Calculated properties

Compound  System  Functional  Remark  Result
bimolecular gas-phase exchange WH3Cl2 + SiH4 → WH4Cl + SiH3Cl  -  CCSD(T)//ωB97X-D3(BJ)  not checked against measurements; strong spin-orbit coupling is left out  reaction enthalpy at 298 K 69.3 kJ/mol
gas-phase abstraction Ni(Me-amd)2 + OH → Ni(CH3NC(CH2)NCH3)(Me-amd) + H2O  Me-amd: N,N'-dimethylacetamidinate  PBE0-D3(BJ)//ωB97X-D3(BJ)  the same calculation in ωB97M-V missed its lab check on transition metals' reaction enthalpies  reaction enthalpy at 298 K -91.2 kJ/mol
gas-phase formation of Ga(C2H5)2(PH2) and C2H6 from Ga(C2H5)3 and PH3 by protonolysis  -  CCSD(T)//ωB97X-D3(BJ)  -  reaction enthalpy at 298 K -65.8 kJ/mol
the gas-phase protolysis Nb((CH3)3CN)(N(CH3)2)3 + (CH3)2NNH2 → Nb(CH3N(CH3)NH)((CH3)3CN)(N(CH3)2)2 + HN(CH3)2  -  PBE0-D3(BJ)//ωB97X-D3(BJ)  the same calculation in ωB97M-V missed its lab check on transition metals' reaction enthalpies  reaction enthalpy at 298 K -31.2 kJ/mol
gas-phase protonolysis AlH(CH3)2 + (CH3)3CNH2 → AlH((CH3)3CNH)(CH3) + CH4  -  ωB97M-V//ωB97X-D3(BJ)  -  reaction enthalpy at 298 K -99.3 kJ/mol; Gibbs energy of reaction at 100 °C and 1 bar -82.4 kJ/mol; Gibbs energy of reaction at 200 °C and 1 bar -77.8 kJ/mol; Gibbs energy of reaction at 300 °C and 1 bar -73.1 kJ/mol; Gibbs energy of reaction at 400 °C and 1 bar -68.4 kJ/mol
bimolecular gas-phase exchange RhF6 + SiH(CH3)3 → RhHF5 + SiF(CH3)3  -  PBE0-D3(BJ)//ωB97X-D3(BJ)  not checked against measurements; a species has a lower, rearranged form  reaction enthalpy at 298 K -205.0 kJ/mol
the gas-phase ligand exchange TiF4 + BBr3 → TiBrF3 + BBr2F  -  PBE0-D3(BJ)//ωB97X-D3(BJ)  not checked against measurements  reaction enthalpy at 298 K -38.9 kJ/mol
bimolecular gas-phase exchange SiHCl3 + In(CH3)3 → SiCl3CH3 + InH(CH3)2  -  PW6B95-D3(BJ)//ωB97X-D3(BJ)  not checked against measurements  reaction enthalpy at 298 K -41.9 kJ/mol
gas-phase formation of Ru(NH2)2Cl2 and HCl from Ru(NH2)Cl3 and NH3 by protonolysis  -  PW6B95-D3(BJ)//ωB97X-D3(BJ)  the same calculation in ωB97M-V missed its lab check on transition metals' reaction enthalpies  reaction enthalpy at 298 K 12.8 kJ/mol
gas-phase protolysis Nb((CH3)3CN)(N(CH3)2)3 + H2O2 → Nb((CH3)3CN)(N(CH3)2)2(OOH) + HN(CH3)2  -  ωB97M-V//ωB97X-D3(BJ)  this method missed its lab check on transition metals' reaction enthalpies  reaction enthalpy at 298 K -68.3 kJ/mol; Gibbs energy of reaction at 100 °C and 1 bar -72.1 kJ/mol; Gibbs energy of reaction at 200 °C and 1 bar -73.5 kJ/mol; Gibbs energy of reaction at 300 °C and 1 bar -74.8 kJ/mol; Gibbs energy of reaction at 400 °C and 1 bar -76.2 kJ/mol
the gas-phase protolysis Nb(CH3O)5 + HI → Nb(CH3O)4I + CH3OH  -  PW6B95-D3(BJ)//ωB97X-D3(BJ)  the same calculation in ωB97M-V missed its lab check on transition metals' reaction enthalpies  reaction enthalpy at 298 K -36.8 kJ/mol
gas-phase protolysis Rh(EtCp)(chd) + HI → Rh(chd)I + EtCpH  EtCpH: 1-ethylcyclopentadiene, chd: 1,3-cyclohexadiene  PBE0-D3(BJ)//ωB97X-D3(BJ)  the same calculation in ωB97M-V missed its lab check on transition metals' reaction enthalpies  reaction enthalpy at 298 K 54.1 kJ/mol
MoO2Cl2 + HF → MoO(OH)Cl2F (addition, gas phase)  -  ωB97M-V//ωB97X-D3(BJ)  not checked against measurements  reaction enthalpy at 298 K -11.8 kJ/mol; Gibbs energy of reaction at 100 °C and 1 bar 38.8 kJ/mol; Gibbs energy of reaction at 200 °C and 1 bar 52.7 kJ/mol; Gibbs energy of reaction at 300 °C and 1 bar 66.5 kJ/mol; Gibbs energy of reaction at 400 °C and 1 bar 80.2 kJ/mol
bimolecular gas-phase exchange SiBr4 + SiH(CH3)3 → SiHBr3 + SiBr(CH3)3  -  CCSD(T)//ωB97X-D3(BJ)  not checked against measurements  reaction enthalpy at 298 K -31.8 kJ/mol
gas-phase reaction Hf(MeCp)2(CH3)2 + Si(OH)(CH3)(OSiH3)2 → Hf(OSi(CH3)(OSiH3)2)(MeCp)(CH3)2 + MeCpH  second reactant: a molecular model of a silanol beside a methyl; surface modeled: a low-k organosilicate; MeCpH: 1-methylcyclopentadiene  PBE0-D3(BJ)//ωB97X-D3(BJ)  not checked against measurements  reaction enthalpy at 298 K -18.6 kJ/mol
bimolecular gas-phase exchange RuOF4 + SiH2Cl2 → RuH(O)F3 + SiHCl2F  -  PBE0-D3(BJ)//ωB97X-D3(BJ)  not checked against measurements; a species has a lower, rearranged form  reaction enthalpy at 298 K -173.3 kJ/mol
gas-phase reaction Al(CH3CH(CH3)O)(CH3)2 + Si(OH)3(Si(OH)3) → Al(CH3CH(CH3)O)(Si(OH)3)(CH3) + Si(OH)3(CH3)  second reactant: a molecular model of an oxygen vacancy, which is an Si-Si bond; surface modeled: silica  PW6B95-D3(BJ)//ωB97X-D3(BJ)  not checked against measurements; the pair has a much lower bound form, so the molecule may stay on the site instead  reaction enthalpy at 298 K -10.3 kJ/mol
the gas-phase protolysis Rh(CH2CHCH2)(CO)2 + HBr → RhBr(CO)2 + CH3CHCH2  -  r²SCAN-D4//ωB97X-D3(BJ)  the same calculation in ωB97M-V missed its lab check on transition metals' reaction enthalpies  reaction enthalpy at 298 K 13.5 kJ/mol
bimolecular gas-phase exchange GeCl4 + BBr3 → GeBrCl3 + BBr2Cl  -  ωB97M-V//ωB97X-D3(BJ)  not checked against measurements  reaction enthalpy at 298 K -18.1 kJ/mol; Gibbs energy of reaction at 100 °C and 1 bar -25.5 kJ/mol; Gibbs energy of reaction at 200 °C and 1 bar -27.4 kJ/mol; Gibbs energy of reaction at 300 °C and 1 bar -29.3 kJ/mol; Gibbs energy of reaction at 400 °C and 1 bar -31.2 kJ/mol
the gas-phase abstraction SiCl(CH3)3 + F → SiCl(CH2)(CH3)2 + HF  -  r²SCAN-D4//ωB97X-D3(BJ)  -  reaction enthalpy at 298 K -147.6 kJ/mol
gas-phase reaction between RhH(PF3)4 and atomic O yielding Rh(PF3)4 and OH by abstraction  -  ωB97M-V//ωB97X-D3(BJ)  this method missed its lab check on transition metals' reaction enthalpies  reaction enthalpy at 298 K -111.2 kJ/mol; Gibbs energy of reaction at 100 °C and 1 bar -126.7 kJ/mol; Gibbs energy of reaction at 200 °C and 1 bar -130.7 kJ/mol; Gibbs energy of reaction at 300 °C and 1 bar -134.7 kJ/mol; Gibbs energy of reaction at 400 °C and 1 bar -138.6 kJ/mol
the gas-phase protolysis NiCl2 + PH3 → Ni(PH2)Cl + HCl  -  PW6B95-D3(BJ)//ωB97X-D3(BJ)  the same calculation in ωB97M-V missed its lab check on transition metals' reaction enthalpies  reaction enthalpy at 298 K 85.5 kJ/mol
reaction of InF3 with SiHCl3 to form In(SiCl3)F2 and HF in the gas phase  -  CCSD(T)//ωB97X-D3(BJ)  not checked against measurements  reaction enthalpy at 298 K 0.4 kJ/mol
bimolecular gas-phase exchange WH3(O)F + BH3 → WH4(O) + BH2F  -  PW6B95-D3(BJ)//ωB97X-D3(BJ)  not checked against measurements  reaction enthalpy at 298 K 44.6 kJ/mol